Calculated properties

We ran optB88-vdW on RbCsMgCl₄ in I4mm, no. 107 (remark: doubtful) and found that its directionally averaged hole effective mass (harmonic mean) is 2.760 m_0.
We ran PBEsol on Hf₄AgSnN₂ in P6̄m2, no. 187 (remark: without LO-TO splitting) and found that its ω_max(Γ) is 527 1/cm.
When WNbS₂Se₂ in P3m1, no. 156 is calculated with rVV10, the lowest Γ-point phonon frequency excluding acoustic modes (imaginary reported as negative) is 21.56 1/cm.
We ran EV93 on Cd₄Hg₂Se₄TeS in Cm, no. 8 and found that its calculated electronic band gap is 0.4 eV.
We ran HSE06 on Nb₃WO₈ in Pm3̄m, no. 221 (under uniaxial strain of +2.4% in the [111] direction) and found that its calculated electronic band gap is 0.0 eV.
We ran PBEsol on MgCd₂ZnO₄ in R3m, no. 160 (+1.8% [0001]/[112̄0] shear strain) (remark: without LO-TO splitting) and found that its ω_max(Γ) is 589 1/cm.
We ran AM05 on W₂Al₂SO₇ in Imm2, no. 44 and found that its E_form is -2.0 eV atom⁻¹.
When Ca₂CrO₄ in I4/mmm, no. 139 is calculated with LDA, the calculated electronic band gap is 0.0 eV.
We ran PBEsol on K2RbSc3Se6 in Cm and found that its static dielectric constant is 15.
We ran PBEsol on Sr₂BiNbO₆ in C2/m, no. 12 (remark: without LO-TO splitting) and found that its ω_max(Γ) is 730 1/cm.
When Sn₃TeS₃Se₂ in P3m1, no. 156 is calculated with HSE06+D3(BJ), the mean density of states in a window of roughly ±0.2 eV centred on E_F is 0.087 states/eV per atom.
We ran r2SCAN on Mg₃ZnSe₄ in R3̄m, no. 166 and found that its directionally averaged hole effective mass (harmonic mean) is 0.610 m_0.
We ran HSE06 on Li₂GeMoN₄ in I4̄, no. 82 (remark: doubtful: two programs disagree under PBEsol) and found that its E_form is -0.4 eV atom⁻¹.
We ran PBEsol on W₂IrCo in I4/mmm, no. 139 (remark: without LO-TO splitting) and found that its ω_max(Γ) is 237 1/cm.
When TiNbGe in P4/nmm is calculated with SOGGA (remark: doubtful), the free-carrier plasma energy in the c direction is 2.913 eV and the out-of-plane (c-axis) ρλ product is 25.04 10⁻¹⁶ Ω m².
When SrPdIn in P-6m2 is calculated with HSE06 (remark: doubtful: it includes the strain energy of another functional's geometry), the E_form is -0.6 eV atom⁻¹.